DFT-r2SCAN run on SrPtF₆ in P-31c, #163 finished: ratio of bulk modulus to shear modulus = 3.22, longitudinal sound velocity = 2.21 km s⁻¹, shear-wave speed cs = 1.03 km s⁻¹, average acoustic velocity = 1.16 km s⁻¹, Debye temperature θD = 139 K, κ_min = 0.38 W m-1 K-1
DFT-r2SCAN run on ZrRu₃B in Pm-3m, #221 finished: optical absorption per unit volume of a small spherical particle in water between 400 and 700 nm = 4.7 μm²/μm³, optical absorption per unit volume of a small spherical particle in water between 700 and 1350 nm = 6.3 μm²/μm³
DFT-r2SCAN run on Sc4Se5S in C2/m finished: partial DOS of Sc 3d states at EF per eV and Sc atom = 0.052, partial DOS of Se 4p states at EF per eV and Se atom = 0.031, partial DOS of S 3p states at EF per eV and S atom = 0.002
DFT-r2SCAN run on ordered Zn₂Ga₀.₅Al₀.₅ in F-43m, #216 finished: CIELAB lightness L* = 97, a* value = 0.00, b* = 1, CIE 1976 a,b chroma = 1
r²SCAN+rVV10 run on CsCu₂TcCl₈ in C2/m, #12 finished: ΔHf = -1.13 eV per atom
DFT-r2SCAN run on Rh₄Zn₃Sn in P4/mmm, #123 finished: Rh–Zn nearest-neighbor distance = 2.61 angstrom, Rh–Sn nearest-neighbor distance = 2.66 angstrom
DFT-r2SCAN run on Sc3CoIn3Ge2 in P-62m finished: total magnetic moment per atom = 0.00 Bohr magnetons per atom
DFT-r2SCAN run on Ca₂PdCu₄Ge₃ in P-4m2, #115 finished: per-atom electron population of the occupied Ge(4p) states = 3.6, DOS-weighted average of E − EF over occupied Ge 4p states = -2.94 eV
r²SCAN shifted to the HSE06 gap run on K₅BiO₅ in C2, #5 finished: n∞ = 1.77, high-frequency dielectric constant ε∞ = 3.14, real part of the complex refractive index at 589 nm = 1.85, long-wavelength birefringence = 0.117, birefringence Δn at 589 nm = 0.143, E_onset (direct absorption, α = 1/μm) = 2.90 eV
DFT-r2SCAN run on Li₄ZrNbTe₂O₁₂ in P1, #1 finished: per-atom electron population of the occupied Te(5p) states = 1.3, DOS-weighted average of E − EF over occupied Te 5p states = -8.00 eV, per-atom electron population of the occupied O(2p) states = 4.9, DOS-weighted average of E − EF over occupied O 2p states = -4.88 eV
DFT-r2SCAN run on Sr₂Nb₅O₉ in P4/mmm, #123 finished: reflectance at 450 nm = 25 %, reflectance at 550 nm = 36 %, reflectance at 633 nm = 32 %, reflectance at 650 nm = 31 %
DFT-r2SCAN run on BaRhSn₂ in Cmcm, #63 finished: real relative permittivity (n² − k²) at 633 nm = 2.0, imaginary part of the dielectric constant at a wavelength of 633 nm = 8.9
r²SCAN shifted to the HSE06 gap run on Fe2SeS3 in Pm finished: calculated onset–gap separation (E_onset − E_gap) = 0.48 eV, E_onset (direct absorption, α = 10/μm) = 2.48 eV, absorption coefficient at 589 nm from direct transitions = 0.00 per μm, maximum theoretical PV efficiency for a 0.5-micrometer-thick absorber (direct absorption only) = 11.1 %
r²SCAN shifted to the HSE06 gap run on LaGe₃N₅ in P2₁2₁2₁, #19 finished: n∞ = 2.26, high-frequency dielectric constant ε∞ = 5.13, real part of the complex refractive index at 589 nm = 2.33, long-wavelength birefringence = 0.019, birefringence Δn at 589 nm = 0.019, Vd = 26
DFT-r2SCAN run on Ba3In2Ge4 in C2/m finished: shortest Ge–Ge bond length = 2.53 angstrom, In–Ge nearest-neighbor distance = 2.72 angstrom, Ba–Ge nearest-neighbor distance = 3.33 angstrom
DFT-r2SCAN run on CuAgZn in Imm2, #44 finished: energy width ΔE of the hyperbolic window = 0.00 eV, average interband contribution to Im(ε) in the 800–2500 nm range = 18